Relaxed structures from a DFT study of a Ga vacancy near the interface of pseudomorphic Al0.25Ga0.75N on GaN(0001)

They can include metastable forms and reference structures, such as a clean host or a free molecule. Learned potentials proposed many of the starting structures, and made any amorphous part.

A periodic cell (Al40Ga279N320, charge +3), relaxed in HSE06:
639
Lattice="12.7344 11.0283 0 -12.7344 11.0283 0 0 0 25.7721" pbc="T T T"
N 0.003 1.842 0.715
N -4.775 4.595 0.713
N -1.586 4.595 0.712
N 1.595 4.596 0.713
N 4.783 4.599 0.707
N -6.365 7.353 0.667
N -3.18 7.355 0.71
N 0.006 7.352 0.667
N 3.193 7.353 0.708
N 6.374 7.351 0.661
N -11.138 10.11 0.716
N -7.958 10.11 0.712
N -4.771 10.11 0.71
N -1.59 10.109 0.711
N 1.6 10.107 0.714
N 4.781 10.106 0.71
N 7.963 10.106 0.71
N 11.141 10.108 0.716
N -9.547 12.869 0.669
N -6.364 12.872 0.712
N -3.181 12.868 0.668
N 0.003 12.868 0.713
N 3.188 12.865 0.671
N 6.37 12.868 0.717
N 9.553 12.867 0.672
N -4.774 15.627 0.708
N -1.588 15.624 0.714
N 1.593 15.622 0.715
N 4.78 15.623 0.714
N -3.184 18.382 0.709
N 0 18.38 0.67
N 3.185 18.384 0.714
Ga -3.181 3.673 1.34
Ga 3.188 3.672 1.339
Ga -4.778 6.437 1.337
Ga -1.584 6.437 1.337
Ga 1.592 6.438 1.339
Ga 4.787 6.438 1.342
Ga -6.365 9.185 1.338
Ga -3.181 9.19 1.35
Ga 0.003 9.185 1.338
Ga 6.372 9.184 1.343
Ga -4.768 11.949 1.339
Ga -1.593 11.95 1.339
Ga 4.774 11.949 1.342
Ga -11.135 11.952 1.341
Ga -7.961 11.95 1.339
Ga 1.6 11.95 1.341
Ga 7.967 11.95 1.342
Ga 11.14 11.952 1.342
Ga -3.181 14.699 1.341
Ga 3.187 14.699 1.341
Ga -4.777 17.465 1.345
Ga -1.585 17.465 1.343
Ga 1.59 17.465 1.341
Ga 4.783 17.465 1.339
Ga 0.003 20.214 1.341
Ga 0.002 3.678 1.353
Ga -9.548 9.191 1.353
Ga 3.189 9.19 1.353
Ga 9.552 9.19 1.356
Ga -6.364 14.706 1.353
Ga 0.004 14.704 1.353
Ga 6.37 14.707 1.354
N -3.184 3.674 3.295
N 0 3.676 3.302
N 3.186 3.676 3.294
N -4.778 6.434 3.292
N -1.589 6.434 3.292
N 1.593 6.436 3.294
N 4.781 6.436 3.297
N -9.552 9.19 3.303
N -6.368 9.188 3.292
N -3.184 9.191 3.299
N 0.001 9.189 3.292
N 3.186 9.189 3.305
N 6.368 9.185 3.299
N 9.549 9.188 3.307
N -11.141 11.948 3.295
N -7.961 11.948 3.292
N -4.774 11.949 3.292
N -1.594 11.949 3.293
N 1.593 11.949 3.295
N 4.774 11.946 3.297
N 7.961 11.945 3.298
N 11.14 11.947 3.296
N -6.366 14.707 3.304
N -3.186 14.704 3.295
N -0.001 14.705 3.303
N 3.183 14.702 3.296
N 6.367 14.704 3.303
N -4.778 17.463 3.3
N -1.593 17.464 3.297
N 1.588 17.463 3.296
N 4.776 17.463 3.294
N -0.001 20.216 3.296
Ga 0 1.837 3.931
Ga -4.775 4.597 3.93
Ga -1.593 4.596 3.929
Ga 1.592 4.595 3.928
Ga 4.775 4.597 3.934
Ga -6.368 7.352 3.932
Ga -3.184 7.351 3.928
Ga -0.001 7.353 3.931
Ga 3.185 7.35 3.934
Ga 6.368 7.352 3.943
Ga -11.144 10.109 3.932
Ga -7.959 10.108 3.93
Ga -4.777 10.109 3.928
Ga -1.592 10.11 3.928
Ga 1.59 10.11 3.929
Ga 4.778 10.109 3.936
Ga 7.957 10.109 3.938
Ga 11.144 10.11 3.933
Ga -9.551 12.865 3.932
Ga -6.367 12.863 3.928
Ga -3.184 12.865 3.932
Ga -0.001 12.866 3.931
Ga 3.183 12.867 3.934
Ga 6.367 12.866 3.931
Ga 9.551 12.867 3.935
Ga -4.774 15.625 3.937
Ga -1.593 15.624 3.932
Ga 1.592 15.624 3.933
Ga 4.774 15.625 3.931
Ga -3.185 18.379 3.939
Ga 0 18.381 3.936
Ga 3.183 18.379 3.932
N -0.004 1.836 5.888
N -4.779 4.595 5.886
N -1.596 4.595 5.886
N 1.588 4.593 5.885
N 4.772 4.598 5.896
N 3.184 7.349 5.896
N -6.372 7.351 5.887
N -3.187 7.351 5.884
N -0.003 7.352 5.886
N 6.364 7.352 5.906
N -11.148 10.107 5.889
N -7.963 10.107 5.886
N -4.779 10.108 5.884
N -1.595 10.109 5.885
N 1.588 10.11 5.886
N 4.777 10.107 5.899
N 7.953 10.107 5.901
N 11.139 10.108 5.891
N -9.555 12.864 5.887
N -6.371 12.863 5.884
N -3.187 12.866 5.887
N -0.004 12.867 5.888
N 3.18 12.867 5.89
N 6.364 12.867 5.889
N 9.548 12.865 5.891
N -4.778 15.626 5.897
N -1.595 15.623 5.888
N 1.587 15.624 5.89
N 4.771 15.624 5.888
N -3.19 18.377 5.9
N -0.005 18.38 5.892
N 3.178 18.379 5.888
Ga -3.188 3.678 6.518
Ga -0.006 3.674 6.518
Ga 3.176 3.672 6.515
Ga -4.78 6.434 6.518
Ga -1.598 6.433 6.516
Ga 1.584 6.43 6.515
Ga 4.774 6.433 6.532
Ga -9.555 9.188 6.521
Ga -6.371 9.189 6.519
Ga -3.188 9.189 6.517
Ga -0.005 9.191 6.517
Ga 3.177 9.192 6.516
Ga 6.364 9.188 6.536
Ga 9.55 9.191 6.523
Ga -11.147 11.944 6.519
Ga -7.963 11.943 6.517
Ga -4.779 11.944 6.517
Ga -1.595 11.946 6.519
Ga 1.587 11.949 6.519
Ga 11.14 11.946 6.522
Ga 4.772 11.952 6.518
Ga 7.955 11.951 6.52
Ga -6.37 14.698 6.516
Ga -3.182 14.701 6.52
Ga -0.003 14.704 6.523
Ga 3.179 14.707 6.521
Ga 6.363 14.707 6.519
Ga -4.78 17.461 6.536
Ga -1.593 17.458 6.523
Ga 1.588 17.461 6.524
Ga 4.771 17.462 6.521
Ga -0.004 20.216 6.526
N -3.19 3.677 8.477
N -0.008 3.673 8.479
N 3.172 3.67 8.473
N -4.783 6.433 8.476
N -1.6 6.432 8.475
N 1.581 6.429 8.474
N 4.775 6.434 8.513
N -9.559 9.187 8.481
N -6.374 9.189 8.476
N -3.19 9.189 8.477
N -0.007 9.19 8.475
N 3.173 9.193 8.479
N 6.362 9.183 8.519
N 9.548 9.19 8.487
N -11.152 11.942 8.478
N -7.966 11.942 8.475
N -4.78 11.943 8.474
N -1.596 11.945 8.476
N 1.584 11.949 8.478
N 7.953 11.95 8.482
N 11.136 11.943 8.483
N 4.769 11.953 8.478
N -6.374 14.695 8.476
N -3.184 14.7 8.478
N -0.009 14.706 8.486
N 3.175 14.708 8.48
N 6.36 14.706 8.481
N -4.788 17.462 8.516
N -1.598 17.458 8.483
N 1.581 17.462 8.484
N 4.766 17.462 8.479
N -0.01 20.214 8.488
Ga -0.006 1.834 9.109
Ga -4.781 4.599 9.108
Ga -1.6 4.597 9.106
Ga 1.583 4.591 9.104
Ga 4.765 4.573 9.093
Ga 6.361 7.348 9.14
Ga -6.375 7.352 9.107
Ga -3.193 7.351 9.107
Ga -0.013 7.352 9.101
Ga 3.16 7.356 9.094
Ga -11.15 10.105 9.111
Ga -7.965 10.104 9.109
Ga -4.783 10.106 9.108
Ga -1.6 10.108 9.107
Ga 1.576 10.115 9.106
Ga 4.757 10.122 9.097
Ga 7.967 10.12 9.105
Ga 11.141 10.11 9.119
Ga -9.559 12.856 9.103
Ga -6.373 12.852 9.106
Ga -3.189 12.859 9.106
Ga -0.009 12.866 9.111
Ga 3.172 12.873 9.105
Ga 6.36 12.872 9.108
Ga 9.548 12.872 9.106
Ga -4.778 15.602 9.098
Ga -1.599 15.623 9.12
Ga 1.584 15.625 9.115
Ga 4.766 15.627 9.11
Ga -3.176 18.382 9.107
Ga -0.008 18.376 9.12
Ga 3.175 18.377 9.114
N -0.009 1.831 11.071
N -4.781 4.598 11.069
N -1.601 4.598 11.068
N 1.584 4.592 11.068
N 4.757 4.565 11.056
N -6.379 7.35 11.064
N -3.195 7.349 11.067
N -0.016 7.353 11.061
N 3.149 7.357 11.06
N -11.158 10.102 11.073
N -7.967 10.102 11.069
N -4.787 10.105 11.068
N -1.598 10.107 11.067
N 1.578 10.114 11.069
N 4.752 10.129 11.065
N 7.971 10.126 11.077
N 11.131 10.105 11.089
N -9.562 12.851 11.061
N -6.376 12.85 11.065
N -3.191 12.855 11.062
N -0.012 12.866 11.072
N 3.169 12.874 11.066
N 6.359 12.867 11.073
N 9.549 12.873 11.066
N -4.778 15.591 11.056
N -1.607 15.631 11.087
N 1.58 15.627 11.077
N 4.762 15.626 11.071
N -3.177 18.382 11.074
N -0.018 18.375 11.086
N 3.168 18.373 11.075
N 6.357 7.348 11.229
Ga 4.684 6.38 11.636
Ga 6.358 9.277 11.643
Ga 3.16 3.648 11.695
Ga -3.191 3.684 11.7
Ga -0.014 3.672 11.687
Ga -4.789 6.437 11.702
Ga -1.606 6.436 11.699
Ga 1.556 6.427 11.694
Ga -9.56 9.185 11.693
Ga -6.376 9.184 11.703
Ga -3.194 9.188 11.69
Ga -0.014 9.189 11.699
Ga 3.161 9.197 11.683
Ga 9.55 9.184 11.713
Ga -11.153 11.937 11.701
Ga -7.969 11.935 11.701
Ga -4.781 11.939 11.705
Ga -1.602 11.942 11.704
Ga 1.579 11.954 11.701
Ga 4.756 11.975 11.698
Ga 7.961 11.975 11.7
Ga 11.134 11.95 11.704
Ga -6.375 14.68 11.688
Ga -3.183 14.678 11.715
Ga -0.011 14.704 11.7
Ga 3.171 14.712 11.704
Ga 6.358 14.716 11.69
Ga -4.707 17.397 11.657
Ga -1.597 17.46 11.736
Ga 1.578 17.462 11.715
Ga 4.766 17.465 11.704
Ga -0.007 20.212 11.713
N -0.011 3.673 13.642
N 4.763 6.427 13.648
Al 6.352 7.341 13.59
N -9.566 9.184 13.645
N -3.19 9.188 13.642
N 3.178 9.19 13.643
N -6.386 14.691 13.628
N 6.357 14.712 13.643
N -3.191 3.648 13.665
N 3.167 3.628 13.663
N 1.551 6.447 13.665
N -4.816 6.452 13.666
N -1.571 6.452 13.664
N -6.376 9.152 13.666
N -0.003 9.154 13.664
N 6.36 9.181 13.662
N 9.528 9.166 13.694
N -11.127 11.954 13.666
N -8.001 11.953 13.664
N -4.755 11.959 13.668
N -1.627 11.958 13.666
N 1.613 11.966 13.667
N 4.736 11.971 13.669
N 7.982 11.975 13.671
N 11.1 11.96 13.672
N -3.191 14.659 13.665
N -0.018 14.709 13.653
N 3.169 14.676 13.67
N -4.811 17.441 13.653
N -1.627 17.492 13.735
N 1.528 17.482 13.683
N 4.788 17.481 13.669
N -0.018 20.178 13.681
Ga 4.769 4.56 14.247
Ga 3.16 7.356 14.249
Ga -0.005 1.837 14.276
Ga -4.784 4.602 14.278
Ga -1.597 4.6 14.276
Ga 1.578 4.585 14.269
Al -6.379 7.351 14.267
Ga -3.195 7.355 14.278
Al -0.015 7.354 14.256
Ga -11.15 10.1 14.283
Ga -7.97 10.096 14.278
Ga -4.783 10.102 14.28
Ga -1.603 10.105 14.278
Ga 1.577 10.115 14.276
Ga 4.754 10.122 14.253
Ga 7.959 10.132 14.263
Ga 11.139 10.11 14.282
Al -9.561 12.846 14.256
Ga -6.378 12.852 14.283
Al -3.191 12.856 14.273
Ga -0.014 12.868 14.28
Al 3.167 12.878 14.26
Ga 6.357 12.886 14.272
Al 9.551 12.881 14.261
Ga -4.796 15.58 14.349
Ga -1.616 15.61 14.294
Ga 1.573 15.624 14.286
Ga 4.764 15.63 14.28
Ga -3.273 18.362 14.326
Al -0.033 18.38 14.289
Ga 3.165 18.379 14.282
N 0.003 1.877 16.237
N 4.796 4.539 16.218
N -4.808 4.582 16.239
N -1.556 4.587 16.236
N 1.566 4.576 16.236
N -6.378 7.348 16.164
N -3.188 7.385 16.237
N -0.004 7.356 16.156
N 3.192 7.389 16.223
N -11.127 10.08 16.244
N -8.003 10.069 16.238
N -4.749 10.08 16.24
N -1.615 10.077 16.237
N 1.633 10.087 16.238
N 4.746 10.096 16.225
N 8.004 10.148 16.236
N 11.111 10.1 16.244
N -9.563 12.838 16.157
N -3.167 12.828 16.168
N -6.398 12.861 16.244
N -0.002 12.896 16.241
N 3.168 12.877 16.159
N 6.359 12.917 16.238
N 9.566 12.891 16.161
N -4.819 15.472 16.217
N 1.543 15.608 16.246
N 4.793 15.61 16.24
N -0.062 18.379 16.191
N 3.158 18.408 16.242
N -1.581 15.601 16.259
N -3.364 18.411 16.457
Ga 3.147 3.603 16.837
Ga -3.179 3.699 16.845
Al -0.006 3.678 16.837
Ga -4.79 6.445 16.843
Ga -1.597 6.443 16.842
Ga 1.528 6.426 16.839
Al -9.56 9.179 16.841
Ga -6.372 9.176 16.84
Al -3.185 9.187 16.836
Ga -0.001 9.184 16.841
Al 3.178 9.198 16.847
Ga -11.147 11.935 16.845
Ga -7.976 11.918 16.836
Ga -4.77 11.942 16.827
Ga -1.595 11.933 16.838
Ga 1.59 11.953 16.843
Ga 4.741 12.021 16.846
Ga 11.147 11.979 16.848
Al -6.328 14.678 16.807
Ga -3.231 14.685 16.804
Al -0.009 14.694 16.845
Ga 3.17 14.715 16.846
Al 6.359 14.732 16.84
Ga 1.568 17.463 16.849
Ga 4.771 17.471 16.843
Ga 4.484 6.228 16.927
Al 9.563 9.314 16.897
Ga 7.985 12.053 16.851
Ga -1.581 17.41 16.91
Ga -0.002 20.21 16.862
Ga 6.384 9.559 16.95
N 8.142 7.138 17.076
N -4.652 17.973 18.323
N 0.012 3.691 18.729
N -9.552 9.187 18.734
N -3.176 9.188 18.73
N 3.197 9.196 18.73
N -6.377 14.685 18.723
N 0.005 14.699 18.739
N 6.369 14.716 18.731
N 3.197 3.642 18.793
N -3.177 3.656 18.8
N -4.804 6.457 18.799
N -1.549 6.458 18.798
N 1.58 6.457 18.791
N 4.838 6.452 18.76
N 0.015 9.147 18.797
N -6.366 9.152 18.8
N 6.365 9.229 18.797
N 9.592 9.28 18.761
N -1.598 11.944 18.799
N -11.108 11.971 18.801
N -8.005 11.951 18.798
N -4.737 11.963 18.798
N 1.635 11.965 18.799
N 4.744 11.985 18.796
N 7.998 11.997 18.801
N 11.124 12 18.802
N -3.145 14.636 18.794
N 3.185 14.673 18.801
N -1.509 17.468 18.836
N 1.571 17.48 18.805
N 4.811 17.484 18.8
N 0.007 20.189 18.815
Al 6.343 7.431 19.31
Ga 0.017 1.868 19.416
Ga -4.779 4.604 19.412
Ga -1.578 4.603 19.412
Ga 1.591 4.593 19.413
Ga 4.792 4.558 19.432
Al -6.363 7.353 19.407
Ga -3.18 7.36 19.409
Al 0.004 7.354 19.41
Ga 3.166 7.388 19.427
Ga -11.119 10.112 19.418
Ga -7.966 10.088 19.412
Ga -4.764 10.091 19.406
Ga -1.589 10.088 19.41
Ga 1.591 10.114 19.413
Ga 4.729 10.155 19.442
Ga 11.192 10.168 19.439
Ga -6.385 12.805 19.406
Al -3.149 12.808 19.402
Al -9.55 12.859 19.412
Ga 0.01 12.867 19.414
Al 3.179 12.883 19.414
Ga 6.367 12.903 19.42
Al 9.566 12.898 19.418
Ga -1.559 15.6 19.436
Ga 1.591 15.621 19.416
Ga 4.783 15.63 19.412
Al 0.048 18.391 19.43
Ga 3.195 18.387 19.414
Ga -3.018 18.488 19.41
Ga 8.007 10.17 19.456
Ga -4.764 15.26 19.477
N 6.409 7.347 21.185
N -6.361 7.353 21.295
N 0.016 7.352 21.294
N -9.542 12.873 21.296
N -3.176 12.864 21.29
N 3.191 12.866 21.297
N 9.559 12.873 21.3
N -4.797 15.603 21.337
N -3.174 18.425 21.327
N 0.011 18.388 21.308
N 0.01 1.884 21.368
N -4.802 4.579 21.365
N -1.55 4.581 21.364
N 1.572 4.582 21.361
N 4.819 4.582 21.36
N -3.175 7.389 21.363
N 3.208 7.392 21.358
N -11.101 10.097 21.37
N -7.985 10.091 21.366
N -4.736 10.09 21.362
N -1.614 10.086 21.364
N 1.636 10.089 21.363
N 4.753 10.092 21.37
N 8.002 10.103 21.377
N 11.126 10.104 21.379
N -6.36 12.904 21.357
N 0.008 12.902 21.367
N 6.372 12.908 21.368
N -1.55 15.603 21.377
N 1.566 15.606 21.369
N 4.812 15.607 21.366
N 3.189 18.42 21.368
Ga -4.765 17.475 21.948
Ga -3.177 3.679 21.979
Al 0.006 3.683 21.979
Ga 3.183 3.666 21.982
Ga -4.777 6.441 21.975
Ga -1.577 6.441 21.975
Ga 1.592 6.438 21.98
Ga 4.809 6.443 21.954
Al -9.543 9.191 21.98
Ga -6.361 9.18 21.975
Al -3.177 9.188 21.974
Ga 0.008 9.18 21.978
Al 3.189 9.195 21.984
Ga 6.381 9.183 21.962
Al 9.568 9.207 21.982
Ga -7.965 11.946 21.979
Ga -4.76 11.943 21.976
Ga -1.586 11.943 21.978
Ga -11.128 11.956 21.981
Ga 1.608 11.952 21.98
Ga 4.774 11.965 21.988
Ga 7.974 11.975 21.992
Ga 11.145 11.969 21.989
Al -6.376 14.692 21.987
Ga -3.148 14.678 21.995
Al 0.017 14.699 21.984
Ga 3.192 14.699 21.979
Al 6.372 14.714 21.979
Ga -1.562 17.464 21.981
Ga 1.599 17.466 21.985
Ga 4.791 17.469 21.977
Ga 0.017 20.218 21.99
N -3.177 3.639 23.929
N 3.194 3.642 23.927
N 0.009 3.681 23.866
N -4.804 6.455 23.927
N -1.549 6.456 23.926
N 1.571 6.456 23.925
N 4.829 6.459 23.901
N 6.376 9.143 23.906
N -9.546 9.192 23.868
N -6.362 9.152 23.926
N -3.178 9.191 23.863
N 0.009 9.152 23.927
N 3.192 9.19 23.865
N 9.558 9.188 23.862
N -11.102 11.971 23.93
N -7.987 11.97 23.927
N -4.736 11.969 23.924
N -1.621 11.968 23.927
N 1.633 11.966 23.929
N 4.749 11.966 23.932
N 7.999 11.969 23.934
N 11.114 11.972 23.935
N -6.358 14.707 23.861
N -3.18 14.666 23.929
N 0.005 14.704 23.87
N 3.189 14.664 23.93
N 6.372 14.705 23.867
N -4.802 17.481 23.891
N -1.556 17.484 23.924
N 1.562 17.481 23.933
N 4.814 17.482 23.929
N 0.006 20.182 23.935
Ga 0.008 1.848 24.54
Ga -4.775 4.596 24.537
Ga -1.581 4.596 24.537
Ga 1.593 4.595 24.539
Ga 4.787 4.598 24.533
Al -6.362 7.353 24.544
Ga -3.178 7.358 24.534
Al 0.007 7.354 24.544
Ga 3.196 7.359 24.533
Al 6.379 7.352 24.54
Ga -11.13 10.11 24.541
Ga -7.958 10.106 24.536
Ga -4.766 10.104 24.534
Ga -1.592 10.105 24.535
Ga 1.602 10.107 24.539
Ga 4.779 10.106 24.535
Ga 7.97 10.108 24.535
Ga 11.146 10.111 24.541
Al -9.544 12.868 24.547
Ga -6.361 12.868 24.538
Al -3.179 12.861 24.547
Ga 0.006 12.87 24.538
Al 3.188 12.867 24.549
Ga 6.372 12.877 24.544
Ga -4.774 15.623 24.536
Ga -1.577 15.622 24.541
Ga 1.595 15.621 24.54
Ga 4.785 15.623 24.538
Ga -3.177 18.387 24.536
Al 0.007 18.383 24.548
Ga 3.19 18.387 24.539
Al 9.557 12.872 24.551
